1. Ca2HfZrSb4 in P2/m, Bi substituting for Sb (next to 3 Ca, 1 Hf and 2 Zr), 1 in 16: v2-sregTM density of states within about 0.4 eV of the Fermi level 0.254 states/eV per atom
2. Ag5Au3In4 in P3m1, no. 156: vdW-DF3-opt1 density of states within about 0.4 eV of the Fermi level 0.304 states/eV per atom
3. Au2CaMg in P4/mmm, no. 123, neutral vacancy on the Mg sublattice, 32-atom simulation cell: HSE06 density of states within about 0.4 eV of the Fermi level 0.343 states/eV per atom
4. Co3Cu3S8 in R-3m, no. 166, neutral vacancy on the Co sublattice, 28-atom simulation cell: r2SCAN+rVV10 density of states within about 0.4 eV of the Fermi level 0.487 states/eV per atom
5. Fe5Ni2PdPt2 in P4mm, no. 99, Mo on the Fe site (next to 4 Fe and 8 Ni), x_Mo = 10%: SOGGA density of states within about 0.4 eV of the Fermi level 0.878 states/eV per atom, spin polarisation near the Fermi level -33.28 %, net spin moment of the cell 27.08 μB, largest spin moment on one atom 2.839 μB
6. ordered Sr0.5Ca0.5Ru2Ga5 in C2/m, no. 12: HSE06 density of states within about 0.4 eV of the Fermi level 0.391 states/eV per atom, highest zone-centre vibration of the computed cell 325.2 cm⁻¹
7. In6YZn in P4/mmm, no. 123, neutral Zn on the Y site, 32-atom simulation cell: OFR2 density of states within about 0.4 eV of the Fermi level 0.479 states/eV per atom
8. Sb2TaZr5 in C2/c, no. 15, neutral Sb on the Ta site, 32-atom simulation cell: r2SCAN density of states within about 0.4 eV of the Fermi level 0.782 states/eV per atom
9. Zr4MoIr3 in I4/mmm: r2SCAN+rVV10 density of states within about 0.4 eV of the Fermi level 0.441 states/eV per atom
10. Al3GaPd2Sc3 in P-6, no. 174: HSE06 density of states within about 0.4 eV of the Fermi level 0.461 states/eV per atom
11. ordered InSn0.5Ge0.5Te2 in P2/m, no. 10, Bi on the Te site (next to 2 Ge, 3 In and 1 Sn), x_Bi = 12.5%: r2SCAN+SOC density of states within about 0.4 eV of the Fermi level 0.405 states/eV per atom
12. ordered SrIrSi2.5Ge0.5 in Amm2, no. 38: PBEsol density of states within about 0.4 eV of the Fermi level 0.366 states/eV per atom, energy of mixing from SrIrGe3 and SrIrSi3 in the I4mm structure -5.290 meV/atom
13. CuMnSeTe in Cm, neutral Se interstitial, 32-atom cell: PBEsol density of states within about 0.4 eV of the Fermi level 0.459 states/eV per atom, spin polarisation near the Fermi level 2.63 %, net spin moment of the cell 0.295 μB, largest spin moment on one atom 3.956 μB
14. PdPt2Sb2 in R-3m, no. 166, Ga on the Sb site, 1-in-14 replacement: MS1 density of states within about 0.4 eV of the Fermi level 0.382 states/eV per atom
15. ScZrN in P3m1: r2SCAN+D3(BJ)-ATM density of states within about 0.4 eV of the Fermi level 0.693 states/eV per atom
16. AuBPd3Y in P-31m, no. 162, neutral Pd on the Y site (18-fold site), 36-atom simulation cell: HSE06 density of states within about 0.4 eV of the Fermi level 0.282 states/eV per atom